Q: What does HSE06 hybrid DFT give for interstitial O near the interface of amorphous Al2O3 on amorphous SiO2 (2.0 Å into the amorphous Al2O3 from interface 1, bonded to 3 Al at charge +2, bonded to 4 Al at charge -2) (remark: one site in one model)?
A: The net spin moment (charge state -2) is 0.00 μB, the length of the O atom's shortest bond, to Al (charge state -2) is 1.780 Å and the intrinsic atomic orbital (IAO) charge of the O atom (charge state -2) is -0.88 e.